Simulation summary

| Formula | Symmetry | Method | Computed energy gap for the semiconducting spin direction [eV] |
|---|---|---|---|
| La4Ti9Si4O30 | C2/m | r2SCAN+U | 3.64 |
| triclinic Mn8O13F3 | P1, #1 | r2SCAN+U | 2.96 |